Calculated properties

With HSE06-D3(BJ)//r2SCAN+rVV10 with a CCSD(T) cluster correction, we obtain for the etch step (*O)2SiF2 + HF(g) + HF(g) → (*O)SiF3 + *OH + HF(g) (HF breaking the Si-O back bond, with a second HF as the proton's relay; once the site has reacted with 1 HF) on low quartz SiO2(10-10) with 7.6 vicinal silanols per square nanometre (1.31 nm² cell) (remark: r2SCAN+rVV10 missed its lab check on barriers; a higher saddle may lie on the way) a forward barrier from the adsorbed state of 2.08 eV, a ΔE‡ measured from the separated reactants of 0.90 eV and a reverse barrier from the adsorbed products of 1.03 eV.